Task: estimate the vdW-DF-cx result for WVSe4 (tungsten vanadium selenide) in P-6m2 (-2.25% uniaxial strain along [1-100], other dimensions held).
Answer: magnetic moment 0.1 μ_B/atom

Q: What does DFT-PBEsol give for Fe2Co2PdNi3 intermetallic in Pmm2?
A: The magnetic moment is 1.4 μ_B/atom.

Q: What does DFT-r2SCAN give for BiMnCo2O6 in Cmcm?
A: The magnetic moment is 0.4 μ_B/atom.

Q: What does DFT-r2SCAN give for Sr2MoCrO6 (strontium molybdenum chromium oxide) in P-1?
A: The magnetic moment is 0.2 μ_B/atom.

Task: estimate the DFT-PBEsol result for Bi2FeAlO6 in R-3 (-2% biaxial strain in the (0001) plane).
Answer: magnetic moment 0.5 μ_B/atom

Task: estimate the LDA (VWN) result for CoAgCu2 in Cmmm.
Answer: magnetic moment 0.4 μ_B/atom

Q: What does DFT-HSE06 give for molysite (FeCl3)?
A: The magnetic moment is 0.0 μ_B/atom.

Task: estimate the vdW-DF-cx result for LiFeS2 (lithium iron sulfide) in P-3m1.
Answer: magnetic moment 0.2 μ_B/atom

Task: estimate the DFT-PBEsol result for B1 FeO (+1.5% uniaxial strain along [111]).
Answer: magnetic moment 2.0 μ_B/atom

Task: estimate the DFT-PBE result for Y4Mn13B4 (yttrium manganese boride) in Cmmm.
Answer: magnetic moment 1.1 μ_B/atom

Task: estimate the WC result for Mn6RuPtC2 (manganese ruthenium platinum carbide) in P4/mmm (remark: doubtful).
Answer: magnetic moment 0.8 μ_B/atom

Q: What does r2SCAN+rVV10 give for InVTe4 in P-6m2 (spins ferromagnetic)?
A: The magnetic moment is 0.3 μ_B/atom.

Task: estimate the DFT-PBE result for Ti7Cu3Al4 in P4mm.
Answer: magnetic moment 0.0 μ_B/atom

Task: estimate the DFT-PBEsol result for ErCoAgB2 (erbium cobalt silver boride) in I-4m2.
Answer: magnetic moment 0.5 μ_B/atom

Task: estimate the WC result for PrSbTe in P4/nmm.
Answer: magnetic moment 0.6 μ_B/atom

Q: What does HSEsol give for rhombohedral perovskite NiLaO3?
A: The magnetic moment is 0.2 μ_B/atom.

Task: estimate the vdW-DF-cx+U result for VCl2 (vanadium chloride) in C2/m.
Answer: magnetic moment 0.0 μ_B/atom

Task: estimate the vdW-DF-C09 result for FeCoO2 (iron cobalt oxide) in P3m1 (+1.5% uniaxial strain along [0001], other dimensions held).
Answer: magnetic moment 1.7 μ_B/atom

Q: What does PBE+U give for ordered Cs0.5Rb1.5CrF6 in P-4m2?
A: The magnetic moment is 0.2 μ_B/atom.

Q: What does DFT-PBE give for Mn4Se3Te in Cm (on the lattice of Zn4Se3Te)?
A: The magnetic moment is 2.4 μ_B/atom.

Task: estimate the DFT-PBEsol result for ErCoAuB2 (erbium cobalt gold boride) in I-4m2 (on the lattice of ErCoCuB2).
Answer: magnetic moment 0.5 μ_B/atom

Task: estimate the DFT-HSE06 result for Cs4Cr2S5 in Cm.
Answer: magnetic moment 0.5 μ_B/atom

Q: What does DFT-PBEsol give for GdNbO4 (gadolinium niobium oxide) in I41/amd?
A: The magnetic moment is 1.2 μ_B/atom.

Q: What does PBE+U give for BiMn2NiO6 (bismuth manganese nickel oxide) in Cmcm?
A: The magnetic moment is 0.5 μ_B/atom.